Computed values

When ZrFe4Si2 (121) [Pnnm] is calculated with r2SCAN meta-GGA, the work function is 4.3 eV. When MnNi7As2 (101) [I4/mmm] is calculated with r2SCAN meta-GGA, the work function is 4.5 eV. When the (111) surface of Nd2ScSi2 [P4/mbm] is calculated with r2SCAN meta-GGA, the work function is 3.7 eV. When TiMo (111) [Cmmm] is calculated with r2SCAN meta-GGA, the work function is 4.5 eV. When TiW (010) [Cmmm] is calculated with r2SCAN meta-GGA, the work function is 4.4 eV. When copper germanium telluride (010) [Imm2] is calculated with r2SCAN+rVV10, the work function is 4.7 eV. We ran r2SCAN meta-GGA on the (110) surface of ZrGa [I41/amd] and found that its work function is 4.4 eV. We ran r2SCAN meta-GGA on C14 VBe2 (21-30) and found that its work function is 4.3 eV. We ran r2SCAN meta-GGA on NbMn2Ni9 (113) [P4/mmm] and found that its work function is 4.7 eV. We ran r2SCAN+rVV10 on La2ZnBi4 (113) [P-4m2] and found that its work function is 4.1 eV. When the (101) surface of L10 AgAu [P4/mmm] is calculated with r2SCAN meta-GGA, the work function is 4.8 eV. When ordered Ba0.5Sr0.5Pb3 (20-25) [R-3m] is calculated with r2SCAN meta-GGA, the work function is 3.2 eV. We ran r2SCAN meta-GGA on Ti3V2Ge3 (11-22) [P6_3/mcm] and found that its work function is 4.2 eV. When the (11-22) surface of Zr5GaSn3 [P63/mcm] is calculated with r2SCAN meta-GGA, the work function is 4.0 eV. We ran r2SCAN meta-GGA on Ca2Hg (210) [Pnma] and found that its work function is 3.1 eV. When TiW7 (111) [P4/mmm] is calculated with r2SCAN meta-GGA, the work function is 4.2 eV.